An O atom (neighbours Ga at 1.88 Å (which has 4 O), In at 2.08 Å (5 O), Zn at 2.28 Å (5 O), In at 2.36 Å (6 O)) in InGaZnO4 (amorphous, quench rate = 270 K/ps) (defect-free, quenched sample 7, 1 eV broadening, energy scale calibrated to ZnO's measured peak) was studied in r²SCAN with half a core hole (remark: such values missed their lab check; a learned potential made the glass), where its E_onset (O K-edge, σ = 0.25 Mb) equals 531.55 eV, its O K-edge absorption centroid position in the 528–548 eV window equals 538.62 eV, its 1st peak energy in O K-XANES (of 2 peaks) equals 533.8 eV and its O K-edge XAS peak position (peak 2 of 2) equals 536.9 eV.